Calculated properties

When CF$_{4}$(ads) → CF$_{3}$(ads) + F(ads) on the Rh(100) surface is calculated with harmonic transition-state theory on rev-vdW-DF2 (remark: this method missed its lab check on barriers; the program warned about an electronic state), the log10(k$_{f}$/s⁻¹) at 200 °C is -4.8, the log10(k$_{f}$/s⁻¹) at 300 °C is -1.6, the log10(k$_{f}$/s⁻¹) at 400 °C is 0.7, the log10 of the reverse reaction rate per site in s⁻¹ at unit coverages and 300 °C is -5.5 and the common logarithm of the reaction probability per molecule striking the surface from the gas at 300 °C is -15.1.

When the reaction Ru(dmpd)2* → Ru(dmpd)* + dmpd* on Ru(0001) precovered with 5.0 O per nm² (1.59 nm² cell, dmpd: 2,4-dimethylpentadienyl) is calculated with harmonic transition-state theory on optB88-vdW//rev-vdW-DF2 (remark: the same calculation in rev-vdW-DF2 missed its lab check on clean surfaces' barriers; DFT didn't follow the whole path; may be too fast, as any rise to the separated fragments isn't counted), the log10(k$_{f}$/s⁻¹) at 200 °C is 6.8, the log10(k$_{f}$/s⁻¹) at 300 °C is 7.8 and the log10(k$_{f}$/s⁻¹) at 400 °C is 8.5.

We ran harmonic transition-state theory on RPBE//rev-vdW-DF2 on the reaction Ir(cod)(Cp)* + O* → Ir(cyclo[CCH2CH2CHCHCH2CH2CH])(Cp)* + OH* on Ir(211) (cod: 1,5-cyclooctadiene) (remark: an adsorbate's ring lies on the surface, and has nearly left its metal; the barrier may be far too high, as the path may not begin at the reactant's lowest pose) and found that its common logarithm of the rate constant of the forward reaction in s⁻¹ per site, at 200 °C and unit coverages is -10.6, its common logarithm of the rate constant of the forward reaction in s⁻¹ per site, at 300 °C and unit coverages is -6.5 and its common logarithm of the rate constant of the forward reaction in s⁻¹ per site, at 400 °C and unit coverages is -3.6.